Computed values

r2SCAN run on Y2CuSe [Cmcm], (100) surface, 3.9 Å film finished: theoretical band-gap energy = 0.00 eV
HSE12 run on rhombohedral molybdenum carbide (Mo₄C₃) [R3m], (11-20) slab, 7.5 Å film finished: theoretical band-gap energy = 0.00 eV
r2SCAN run on orthorhombic PdSn, (110) slab, 8.3 Å film finished: theoretical band-gap energy = 0.00 eV [lab value: bulk PdSn (B31, Pnma): band gap = 0 eV (a metal, no gap)]
LDA+SOC run on CoPtZn2 [Fm-3m] finished: theoretical band-gap energy = 0.00 eV
HSE06 run on rhombohedral C₂HfN₂Ti₃ [R3m] finished: theoretical band-gap energy = 0.00 eV
HISS run on monoclinic Ca₂O₄Si [C2/c], (001) slab, 11.9 Å film finished: theoretical band-gap energy = 6.37 eV
OFR2 run on SnGeSb3O10 [C2] finished: theoretical band-gap energy = 0.00 eV
r2SCAN+SOC run on monoclinic Au-Ag-Sn compound Au₆Ag₅Sn [C2/m], (010) slab, 13.1 Å film finished: theoretical band-gap energy = 0.00 eV
HSE06 run on MgZrAg [P4/nmm], (100) surface, 11.5 Å film finished: theoretical band-gap energy = 0.00 eV
HSE06 run on cubic francium niobium bromide (Fr₂NbBr₆) [Fm-3m], (110) slab, 7.6 Å film finished: theoretical band-gap energy = 0.00 eV
HSE06 run on La2NiZnO6 [R-3] finished: theoretical band-gap energy = 2.04 eV
PBEsol run on rhombohedral Sr-Pd-Ga compound SrPdGa₂ [R-3m], (10-10) slab, 9.9 Å film finished: theoretical band-gap energy = 0.00 eV
HISS run on InSb5Te9 [Cm] finished: theoretical band-gap energy = 0.31 eV
HSE06 run on titanium germanide (TiGe), slab model of the (001) surface, about 9 Å thick, with Si for the outermost Ti finished: theoretical band-gap energy = 0.00 eV
r2SCAN run on Mg3Sc3Pd2Au, (10-10) film, about 12 Å thick (on the ordered crystal's own axes), with Ca for the outermost Mg finished: theoretical band-gap energy = 0.00 eV
GAM run on tetragonal Nb-Pd-Au compound Nb₅Pd₄Au [P4/mmm] finished: theoretical band-gap energy = 0.00 eV
rMS-RPBEl run on trigonal GeSeTe [P3m1], freestanding sheet, 4 layers finished: theoretical band-gap energy = 0.00 eV
evGW@r2SCAN run on Co4P4Te3Se [Pc] finished: theoretical band-gap energy = 1.12 eV
HSE12s run on SbTeSe [C2/m], (100) surface, 6.3 Å film finished: theoretical band-gap energy = 0.00 eV
HSE12s run on Nb-Pd compound NbPd₂, slab model of the (110) surface, about 9 Å thick, with Ti for the outermost Nb finished: theoretical band-gap energy = 0.00 eV
HSE06 run on CdHg5Te6 [P31m] finished: theoretical band-gap energy = 0.19 eV
HSE06 run on tetragonal Co-Pt-Ni compound CoPtNi₂ [I-4m2], (100) slab, 3.6 Å film finished: theoretical band-gap energy = 0.00 eV
optPBE-vdW run on monoclinic rubidium antimonide (RbSb) [P2₁/c], (010) slab, 17.9 Å film finished: theoretical band-gap energy = 0.00 eV [lab value: bulk RbSb (phase not stated): band gap = 0.88 eV]
HSE06 run on monoclinic cesium gallium selenide (CsGaSe₂) [C2/c] finished: theoretical band-gap energy = 3.47 eV